We ran ωB97M(2)//ωB97M-V on the gas-phase reaction Ir(EtCp)(cod) + NH3 → Ir(NH2)(cod) + EtCpH (cod: 1,5-cyclooctadiene) (remark: not checked against measurements; the saddle lies below the separated products; the barrier from the reactants' complex may be much higher) and found that its enthalpy of activation at 298 K (one step, relative to separated reactants) is 150.5 kJ mol⁻¹.

We ran RPBE ΔSCF on r2SCAN+rVV10 geometries on a surface Si atom (bonded to 4 Ni and Si, and to C of the adsorbate; level with the adsorbate-free surface's top heavy atom; one of 2 alike) beside reacted hexafluorobutadiene (split into C4F5 (on Ni and Si) and F (on Si)) on clean NiSi(010) slab (Miller indices referred to the Pnma cell with b shortest) (surface coverage 0.89 nm⁻²) (remark: its lab check passed, but had no case like this; the thin slab distorts; the surface is metastable, as it has a lower form; other products may be lower) and found that its Si 2p3/2 XPS peak position on a Fermi-referenced binding-energy scale calibrated with one measured line is 99.19 eV and its Si 2p3/2 core-level shift with respect to the substrate line is -0.49 eV.